harmonic transition-state theory on optB88-vdW//rev-vdW-DF2 gives the reaction Ir(CH2CHCH2)3* → Ir(CH2CHCH2)2(CH2CCH2)* + H* on Ir(111) precovered with 3.7 NH per nm² (1.61 nm² cell) (remark: the same calculation in rev-vdW-DF2 missed its lab check on clean surfaces' barriers; the layer rearranges into a lower form than its reference; counts from the reactant's rearranged layer; the top may be too high, as its layer is in a higher form than the reactant's; the search may have missed a lower arrangement of the layer; the barrier may be too low, as DFT didn't follow the whole path; may be too fast, as any rise to the separated fragments isn't counted) a log10(k$_{1}$/s⁻¹), forward step, T = 200 °C of 9.4, a log10(k$_{1}$/s⁻¹), forward step, T = 300 °C of 9.9 and a log10(k$_{1}$/s⁻¹), forward step, T = 400 °C of 10.2.